Computed values

compound, symmetry, theory, result
defect chalcopyrite Ga₂HgTe₄, -, r2SCAN, bulk modulus 31 GPa
Ir₄HfMg₃, "P4/mmm, tetragonal", r2SCAN, modulus of rigidity 91 GPa; tensile modulus 234 GPa